compound, space group, case, functional, remark, result
CaB4, P4/mbm, -, r2SCAN meta-GGA, −1.88 eV and −2.02 eV on other faces, Cl adsorption energy (r2SCAN) -2.45 eV
(11-20)-oriented GaNbTi surface, P63/mmc, -, r2SCAN meta-GGA, -, Cl adsorption energy (r2SCAN) -2.858 eV
(112)-oriented Al2SiTi surface, I4/mmm, -, r2SCAN meta-GGA, -, Cl adsorption energy (r2SCAN) -1.319 eV
Li2AgSn, F-43m, "(110) surface, slab: large", r2SCAN meta-GGA, -, Cl adsorption energy (r2SCAN) -2.18 eV
(001)-oriented Ge2Mn2Th surface, I4/mmm, slab: large, r2SCAN meta-GGA, -, Cl adsorption energy (r2SCAN) -2.95 eV
(0001)-oriented AlCaCu2 surface, P63/mmc, slab: large, r2SCAN meta-GGA, -, Cl adsorption energy (r2SCAN) -3.22 eV
(103)-oriented Co2ScSi2 surface, I4/mmm, slab: large, r2SCAN meta-GGA, -, Cl adsorption energy (r2SCAN) -1.81 eV; adsorption energy of OH calculated with the r²SCAN functional -1.65 eV; E_ads(Cl) − E_ads(OH) (r²SCAN) -0.161 eV
(111)-oriented Al4CaY surface, F-43m, slab: large, r2SCAN meta-GGA, -, Cl adsorption energy (r2SCAN) -2.65 eV
(112)-oriented CuGe2Ta surface, P4/nmm, slab: large, r2SCAN meta-GGA, -, Cl adsorption energy (r2SCAN) -1.76 eV
(130)-oriented MgN2Ti4 surface, Cmcm, -, r2SCAN meta-GGA, -, Cl adsorption energy (r2SCAN) -2.816 eV
(001)-oriented ordered Sr1.5Ca0.5MnO4 surface, P4mm, -, r2SCAN meta-GGA, -, Cl adsorption energy (r2SCAN) 0.32 eV
Cu3InO6, Cmmm, (021) surface, r2SCAN meta-GGA, -, Cl adsorption energy (r2SCAN) 0.68 eV
(100)-oriented Co23Zr6 surface, Fm-3m, -, r2SCAN meta-GGA, -, Cl adsorption energy (r2SCAN) -2.837 eV
Ga2Mg3Sr, C2/m, -, r2SCAN meta-GGA, −2.30 eV and −2.84 eV on other faces, Cl adsorption energy (r2SCAN) -2.57 eV
(010)-oriented HfNTi3 surface, Pmn21, -, r2SCAN meta-GGA, -, Cl adsorption energy (r2SCAN) -3.116 eV
(110)-oriented Heusler Co2MnSn surface, -, -, r2SCAN meta-GGA, -, Cl adsorption energy (r2SCAN) -1.83 eV
(10-12)-oriented Al2NbTi3 surface, P-3m1, -, r2SCAN meta-GGA, -, Cl adsorption energy (r2SCAN) -3.02 eV; adsorption energy of OH calculated with the r²SCAN functional -2.56 eV; E_ads(Cl) − E_ads(OH) (r²SCAN) -0.459 eV
(110)-oriented CuRe2Ti3 surface, P4/mmm, -, r2SCAN meta-GGA, -, Cl adsorption energy (r2SCAN) -2.42 eV; adsorption energy of OH calculated with the r²SCAN functional -2.04 eV; E_ads(Cl) − E_ads(OH) (r²SCAN) -0.38 eV
Ti3N2, R-3c, -, r2SCAN meta-GGA, -, Cl adsorption energy (r2SCAN) -2.881 eV
(0001)-oriented Fe3MnTa2 surface, P63/mmc, -, r2SCAN meta-GGA, -, Cl adsorption energy (r2SCAN) -2.25 eV
(110)-oriented In2TaTi3 surface, P4/mmm, -, r2SCAN meta-GGA, -, Cl adsorption energy (r2SCAN) -3.01 eV; adsorption energy of OH calculated with the r²SCAN functional -2.72 eV; E_ads(Cl) − E_ads(OH) (r²SCAN) -0.298 eV
(111)-oriented Al2CoFe surface, P4/mmm, slab: large, r2SCAN meta-GGA, -, Cl adsorption energy (r2SCAN) -1.349 eV
ZrTiSi2, Pmn21, "(120) surface, slab: large", r2SCAN meta-GGA, -, Cl adsorption energy (r2SCAN) -1.627 eV